1. tetragonal Cu5Fe3 (P4mm, #99): EAM (force field) bulk modulus K 130 GPa
2. rocksalt mercury telluride, starting from the halite prototype: PBEsol bulk modulus K 60 GPa [experimental value: HgTe (zincblende, F-43m): bulk modulus = 43 GPa]
3. Sc4AlN5 (I4/mmm): PBE bulk modulus K 201 GPa
4. cubic Al2Ba (Fd-3m, #227): PBEsol bulk modulus K 47 GPa
5. trigonal AlGa2N3 (P-3m1, #164): PBE bulk modulus K 224 GPa
6. Sn5S8Se2 (P3m1): MACE-MPA-0+D3(BJ) (machine-learned potential) bulk modulus K 38 GPa
7. SnCdF4 (R-3m): PBEsol bulk modulus K 95 GPa
8. trigonal AgI3K2 (P-3m1, #164): PBEsol bulk modulus K 20 GPa
9. Al3Sb2As (I-4m2): PBE bulk modulus K 54 GPa
10. rhombohedral lithium hexachloroniobate (R-3, #148): SevenNet-l3i5 (machine-learned potential) bulk modulus K 10 GPa
11. trigonal B2NP (P3m1, #156): PBEsol bulk modulus K 223 GPa
12. LaFeLu2O6 (Amm2): CHGNet 0.3.0 (machine-learned potential) bulk modulus K 152 GPa
13. NiO (R-3m): SevenNet-l3i5 (machine-learned potential) bulk modulus K 159 GPa [experimental value: bulk modulus = 173.3 GPa (trigonal, single crystal, 296 K, adiabatic, Hill average, ultrasonic pulse)]
14. tetragonal Ge2PdSrZn (I-4m2, #119): PET-OMat-S (machine-learned potential) bulk modulus K 65 GPa
15. AuCu3 (Pm-3m), on the lattice of AuAg3: PET-OMat-S (machine-learned potential) bulk modulus K 35 GPa [experimental value: unstrained AuCu3 (phase not stated): bulk modulus = 151.8 GPa (300 K, cubic, from single-crystal elastic constants)]
16. tetragonal AlC2Ti (P4/mmm, #123): PBEsol bulk modulus K 225 GPa